Simulation summary

r²SCAN-L gives tetragonal Nb-Ir-Pd compound Nb₅Ir₄Pd (space group No. 123) (remark: doubtful: it includes the strain energy of another functional's geometry) a ΔHf of -0.50 eV per atom.